Computed values

According to PBEsol on HSE06 geometries, the N_C-Al_C associate in carbon (C) (Fd-3m) (charge +1, spin 1/2, about Cs symmetry, nucleus: C with 4 C at 1.50 to 1.56 Å, 1.5 Å from the atom with the most spin, mean of 2 alike) (remark: probably depends on the cell's size) has a carbon-13 contact hyperfine coupling of -3.36 MHz, a ¹³C anisotropic hyperfine parameter b (A∥ = a + 2b) of 1.82 MHz and a spin density integrated over the atom's Voronoi cell of 0.010 electrons.
At the r2SCAN on HSE06 geometries level, the C_i-C_Si associate in 4H-carborundum (4H polytype, charge +1, spin 1/2, on the quasi-cubic site of Si, about Cs symmetry, nucleus: C with 1 C at 1.52 Å and 3 Si at 1.88 to 1.98 Å, 1.52 Å from the atom with the most spin, mean of 2 alike) (remark: in a test radical the isotropic part was over 25% off the all-electron value) shows a carbon-13 contact hyperfine coupling of -12.5 MHz and a ¹³C anisotropic hyperfine parameter b (A∥ = a + 2b) of 3.37 MHz.